According to PET-MAD-S 1.6 (machine-learned potential), CaZrTeO6 in P312 has a compression modulus of 101 GPa.
At the HSE06 level, CaRhSn5 in P4/mmm shows a compression modulus of 67 GPa.
According to PET-OMat-S (machine-learned potential), SrIr5 in P6/mmm has a compression modulus of 181 GPa.
According to PBEsol, Cu2TiSTe2 in C2/m has a compression modulus of 54 GPa.
At the PBEsol level, GaB2NAs2 in P3m1 shows a compression modulus of 142 GPa.
According to HSE06, ZnSbO2I in P2_1/m (remark: doubtful: it relaxed to a cell whose proportions differ from the given one's by over 8%) has a compression modulus of 17 GPa.
According to PBEsol, post-perovskite CaPtO3 has a compression modulus of 166 GPa.
At the PET-OMat-S (machine-learned potential) level, TaFeIrAl in F-43m shows a compression modulus of 234 GPa.
At the HSE06 level, Al3BiSb2O6 in C2/m shows a compression modulus of 158 GPa.
At the PBEsol level, HfNbPd in P4/nmm shows a compression modulus of 161 GPa.
At the PBEsol level, CrAlF6 in R-3 shows a compression modulus of 38 GPa.
At the PBEsol level, FeCuP in P4/nmm shows a compression modulus of 186 GPa.
At the PBEsol level, TaW2Ru2 in I4/mmm shows a compression modulus of 267 GPa.
According to HISS, InGaSeS in Pm has a compression modulus of 14 GPa.
According to HISS, ScRuRhGa in F-43m has a compression modulus of 193 GPa.
At the SevenNet-0 (machine-learned potential) level, Rh5Zn in P4/mmm shows a compression modulus of 194 GPa.
According to PBEsol, Ta2Ru2CN3 in Pmm2 has a compression modulus of 338 GPa.
At the PBEsol level, In4Se3S2 in C2/m shows a compression modulus of 47 GPa.
At the BEEF-vdW level, K2MgCdAs2 in P-4m2 shows a compression modulus of 27 GPa.
According to MACE-MPA-0 (machine-learned potential), Sc3TiZn4 in P4/mmm has a compression modulus of 69 GPa.
At the SevenNet-l3i5 (machine-learned potential) level, Rb2RuBr6 in Fm-3m shows a compression modulus of 11 GPa.
At the PBEsol level, HfNb2TaC4 in Pmm2 shows a compression modulus of 308 GPa.
According to PET-MAD-S 1.6+D3(BJ) (machine-learned potential), Cs2SrPb2Se2S2 in C2/m has a compression modulus of 21 GPa.
At the PBEsol level, Ge7S5SeTe in R3m shows a compression modulus of 50 GPa.